Simulation summary

[HSE06] Sc2AsN in P4/mmm (remark: doubtful: it includes the strain energy of another functional's geometry): ScN–ScAs mixing energy (Fm-3m endmembers as reference) = 589.7 meV per atom